Calculated properties

Formula	Symmetry	System	Theory	Remark	Result
BaGeF6	R-3m	Al on Ge's site	r²SCAN with HSE06 band edges	further charges may be stable	no-phonon line energy for electron trapping by the defect in charge state 0 5.68 eV; relaxation energy E_rel (electron capture, initial charge 0) 2.68 eV; avg. phonon energy (e⁻ capture at q = 0) 55 meV; lower bound on the electron–phonon coupling strength (Huang–Rhys S) for electron capture at defect charge 0 48.5; classical energy barrier to non-radiative electron capture by the defect in charge state 0 0.84 eV; luminescence band maximum for radiative capture of an electron by the defect with charge 0 3.00 eV
monoclinic GaAlO3	C2/m, no. 12	O vacancy defect (Vac_O), Wyckoff 4i, at 0.5 0 0.24 in direct coordinates	r²SCAN with HSE06 band edges	further charges may be stable	no-phonon line energy for electron trapping by the defect in charge state +2 3.12 eV; relaxation energy E_rel (electron capture, initial charge +2) 2.77 eV; avg. phonon energy (e⁻ capture at q = +2) 20 meV; lower bound on the electron–phonon coupling strength (Huang–Rhys S) for electron capture at defect charge +2 141.2; classical energy barrier to non-radiative electron capture by the defect in charge state +2 0.01 eV
MgCd3S4	P-43m	interstitial S	r²SCAN+rVV10 with HSE06 band edges	-	no-phonon line energy for electron trapping by the defect in charge state +1 2.06 eV; relaxation energy E_rel (electron capture, initial charge +1) 0.44 eV; avg. phonon energy (e⁻ capture at q = +1) 36 meV; lower bound on the electron–phonon coupling strength (Huang–Rhys S) for electron capture at defect charge +1 12.1; classical energy barrier to non-radiative electron capture by the defect in charge state +1 1.49 eV; luminescence band maximum for radiative capture of an electron by the defect with charge +1 1.62 eV
trigonal YAlTeO6	P-31c, no. 163	Mg-on-Al substitution (Mg_Al)	r²SCAN with HSE06 band edges	further charges may be stable	no-phonon line energy for electron trapping by the defect in charge state 0 4.25 eV; relaxation energy E_rel (electron capture, initial charge 0) 1.31 eV; avg. phonon energy (e⁻ capture at q = 0) 56 meV; lower bound on the electron–phonon coupling strength (Huang–Rhys S) for electron capture at defect charge 0 23.3; classical energy barrier to non-radiative electron capture by the defect in charge state 0 1.65 eV; luminescence band maximum for radiative capture of an electron by the defect with charge 0 2.94 eV